Computed values

According to r2SCAN+rVV10, the etch step (*O)2Si(OH)2 + HCl(g) + H2O(g) → (*O)2SiCl(OH) + H2O(g) + H2O(g) (HCl replacing OH, with H2O as the proton's relay) on α-quartz SiO2(0001) with 9.7 geminal OH groups per nm² (surface area of 1.44 nm² per cell) (remark: this method missed its lab check on barriers; a higher saddle may lie on the way; the saddle covers only a later part of the step; the saddle covers only part of the step) has an Ea,rev (from the adsorbed products) of 0.51 eV.